Simulation summary

[harmonic transition-state theory on optB88-vdW//rev-vdW-DF2] OH(ads) → H(ads) + O(ads) on Al/Rh-terminated RhAl(110) with a preadsorbed O coverage of 8.9 nm⁻², surface cell area 1.01 nm² (remark: the same calculation in rev-vdW-DF2 missed its lab check on clean surfaces' barriers; the surface itself rearranges; the barrier may be too high, as the path starts above the reactants' lowest state; the layer rearranges into a higher form than its reference, and a lower one may exist; may include a further rebuilding of the surface): log10 of the forward rate constant in s⁻¹ (200 °C) = -0.3, log10 of the forward rate constant in s⁻¹ (300 °C) = 1.9, log10 of the forward rate constant in s⁻¹ (400 °C) = 3.4
[harmonic transition-state theory on optB88-vdW//rev-vdW-DF2] reaction AlH₃Cl(a) + Cu(a) → AlH₂Cl(a) + CuH(a) on Al/Cu-terminated (001) η2-CuAl (axis setting b < c < a) (remark: the same calculation in rev-vdW-DF2 missed its lab check on barriers; no saddle was found on the path): log10 of the forward rate constant in s⁻¹ (200 °C, per site at unit coverages) = 7.3, log10 of the forward rate constant in s⁻¹ (300 °C, per site at unit coverages) = 8.3, log10 of the forward rate constant in s⁻¹ (400 °C, per site at unit coverages) = 9.0, log10 of the backward rate constant in s⁻¹ (300 °C, per site at unit coverages) = 5.8
[harmonic transition-state theory on optB88-vdW//rev-vdW-DF2] surface reaction of acac ligands with adsorbed H₂O to adsorbed Hacac and OH on Rh(100), Hacac: acetylacetone (enol), acac: acetylacetonate (remark: the same calculation in rev-vdW-DF2 missed its lab check on barriers): log10 of the forward rate constant in s⁻¹ (200 °C, per site at unit coverages) = 10.2, log10 of the forward rate constant in s⁻¹ (300 °C, per site at unit coverages) = 10.2, log10 of the forward rate constant in s⁻¹ (400 °C, per site at unit coverages) = 10.2, log10 of the backward rate constant in s⁻¹ (300 °C, per site at unit coverages) = 9.5
[harmonic transition-state theory on optB88-vdW//rev-vdW-DF2] the reaction Ti(NH3)CpCl2* → Ti(NH3)CpCl* + Cl* on N/Ti-terminated TiN(100) (remark: the same calculation in rev-vdW-DF2 missed its lab check on barriers): log10 of the forward rate constant in s⁻¹ (200 °C) = 10.7, log10 of the forward rate constant in s⁻¹ (300 °C) = 11.1, log10 of the forward rate constant in s⁻¹ (400 °C) = 11.3